First-principles data

| compound | case | functional | remark | ¹⁷O quadrupole coupling constant (C_Q) [MHz] |
|---|---|---|---|---|
| low-density amorphous InGaZnO<sub>4</sub> (5.24 g/cm³) | O atom (bonded to 2 In and 2 Zn; 3.02 Å from the defect) at an O vacancy (charge +2; the missing O was bonded to 1 Ga and 2 Zn; nearest metals Zn at 2.1 Å, Zn at 3.1 Å, Zn at 3.3 Å, Zn at 3.4 Å and In at 3.4 Å) | LAK on r2SCAN geometries | such values missed their lab check; a learned potential made the glass; includes a lasting rearrangement of the glass; the sign means little, as η is near 1 | 2.38 |